With optB88-vdW//rev-vdW-DF2, we obtain for CpH adsorbed on Si-terminated hexagonal MoSi2(10-11) (remark: the same calculation in rev-vdW-DF2 missed its lab check on binding energies) an adsorption Gibbs free energy ΔG_ads(T, p) at T = 200 °C and p = 10 Pa, harmonic approximation of 0.05 eV, an adsorption Gibbs free energy ΔG_ads(T, p) at T = 300 °C and p = 10 Pa, harmonic approximation of 0.32 eV and an adsorption Gibbs free energy ΔG_ads(T, p) at T = 400 °C and p = 10 Pa, harmonic approximation of 0.59 eV.

Calculations on the etch step (*O)SiF3 + NH3(g) → *OH + SiF3(NH2)(g) (NH3 breaking the last Si-O back bond; once the site has reacted with 2 HF) on hydroxylated (101) face of α-cristobalite (SiO2) bearing 4.9 Q³ silanols per nm² (simulation box with 1.63 nm² in-plane area) with RPBE//r2SCAN+rVV10 (remark: not checked against measurements) yield an E_ads of the reactant (negative if bound) of -0.30 eV, a reaction energy from separated reactants to separated products of 0.26 eV, a ΔE_rxn (separated reactants → separated products, best site found) of 0.21 eV, a ΔE (separated reactants → adsorbed products) of 0.20 eV and an energy required to desorb the volatile reaction product of 0.06 eV.

With HSE06, we obtain for the La_Hf–Va_O complex in monoclinic hafnium dioxide (q = +2, S = 1/2, 3-fold coordinated O site with a mean Hf–O distance of 2.08 Å, approximate C1 symmetry) a combined contribution of all hafnium atoms to the net spin magnetisation of -0.04 electrons, a combined contribution of all lanthanum atoms to the net spin magnetisation of 0.00 electrons and a combined contribution of all oxygen atoms to the net spin magnetisation of 1.04 electrons.

Calculations on atomic F adsorbed on bare anatase TiO2(001) (coverage of 0.78 nm⁻²) with r2SCAN+rVV10 (remark: the real surface's reconstruction is left out; a bond of the surface opens) yield an E_def(surface) of 2.06 eV, an interaction energy of the deformed adsorbate and surface of -5.18 eV, a nonlocal vdW term of the adsorption energy of -0.02 eV, a change in zero-point vibrational energy on adsorption of 0.06 eV and a harmonic wavenumber of the highest-frequency adsorbate mode of 701 cm^-1.

With HSE06 on r2SCAN+rVV10 geometries, we obtain for Hf0.5Zr0.5O2, polar orthorhombic phase (Pca21) (biaxially strained (+2%) (001) film, single Hf16Zr16O64 SQS, coherent polarization reversal by exchange of the polar and nonpolar spacer layers) (remark: not checked against measurements; the path passes a structure below both polar states; may be too low, as this method's own top may lie elsewhere) a polarization switching barrier of 10.7 meV per formula unit.

Calculations on an O atom (bonded to 3 In at 2.05 to 2.12 Å) in amorphous In-Ga-Zn oxide (In:Ga:Zn = 2:2:1) (defect-free, quenched sample 8) with r2SCAN (remark: such values missed their lab check; a learned potential made the glass) yield a ¹⁷O QCC (C_Q) of -3.21 MHz and a ηQ of 0.78.

With ωB97M-V//ωB97X-D3(BJ), we obtain for gaseous BCl3(NMe3) (name: trichloro(trimethylamine)boron) a cation relaxation energy, E(relaxed) − E(at neutral geometry), for a cation in loosely bound fragments of -1.17 eV.

Calculations on splitting of CHNC* into co-products CH* and CN* on the (111) face of rhodium with non-spin-polarized r2SCAN+rVV10//rev-vdW-DF2 (remark: the same calculation in rev-vdW-DF2 missed its lab check; these minima needn't be the lowest) yield an activation barrier of the forward step, referenced to the local minimum just before the saddle point of 0.584 eV and an ETS − E(local minimum just after the TS) of 1.378 eV.

Calculations on the gas-phase electron-impact dissociative ionization e + CF2I → CFI⁺ + F + 2e with B2GP-PLYP-D3(BJ)//ωB97X-D3(BJ) (remark: not checked against measurements) yield a thermochemical onset at 0 K of 13.36 eV.

Calculations on aqueous-phase H3NSO3 (singlet, protonated at amide N; ligand, in any protonation state: sulfamate) with ωB97M-V/SMD//B3LYP-D4 with no outer waters yield an E_HOMO of -10.904 eV, an ε_LUMO (orbital may be diffuse) of 0.795 eV, a solvation energy from a continuum solvent model of -122.6 kJ mol⁻¹ and a μ of 10.06 D.

Calculations on the gas-phase dissociation BiCl3 → BiCl2 + Cl with CCSD(T)//ωB97X-D3(BJ) (remark: not checked against measurements) yield a ΔE_diss(0 K) of 3.04 eV.

Calculations on the gas-phase reaction B2H6 → 2 BH3 with a collision-limit estimate on PBE0-D3(BJ) (remark: not checked against measurements) yield a log10 of the upper limit to the high-pressure-limit rate constant (s⁻¹) at 200 °C of -3.7, a log10 of the upper limit to the high-pressure-limit rate constant (s⁻¹) at 300 °C of 0.0 and a log10 of the upper limit to the high-pressure-limit rate constant (s⁻¹) at 400 °C of 2.6.